HSE06 gives monoclinic Sc-Ir-Ga compound Sc3IrGa3 (C2/m) a density of states within about 0.4 eV of the Fermi level of 0.468 states/eV per atom.
r²SCAN predicts that a neutral Mg monovacancy (11-fold site) in monoclinic Mg-Sn compound Mg5Sn2 (C2/c) (28-atom cell) has a density of states within about 0.4 eV of the Fermi level of 0.318 states/eV per atom.
r²SCAN gives Li on the Au site in rhombohedral Y-Au-Cu-Zn compound Y4AuCu2Zn (R-3m) (1 in 4) a density of states within about 0.4 eV of the Fermi level of 0.667 states/eV per atom.
HSEsol gives tetragonal hafnium silicide Hf3Si2 (P4/mbm) a density of states within about 0.4 eV of the Fermi level of 0.514 states/eV per atom.
LDA predicts that cubic Cr-Ir compound CrIr7 (Fm-3m) has a density of states within about 0.4 eV of the Fermi level of 0.913 states/eV per atom, a spin polarisation near the Fermi level of 9.23 % and a largest spin moment on one atom of 1.165 μB.
PBEsol gives MgVPd14 (P4/mmm) a density of states within about 0.4 eV of the Fermi level of 1.181 states/eV per atom, a spin polarisation near the Fermi level of 4.71 % and a largest spin moment on one atom of 0.452 μB.
PBEsol predicts that a neutral Se monovacancy (4-fold site) in triclinic chromium rhodium selenide CrRh2Se4 (P-1) (28-atom cell) has a density of states within about 0.4 eV of the Fermi level of 0.580 states/eV per atom, a spin polarisation near the Fermi level of 3.82 %, a net spin moment of the cell of 0.177 μB and a largest spin moment on one atom of 2.771 μB.
rVV10 gives Pt on the Ru site in orthorhombic calcium ruthenium oxide CaRuO3 (Cmcm) (1 in 6) a density of states within about 0.4 eV of the Fermi level of 0.636 states/eV per atom.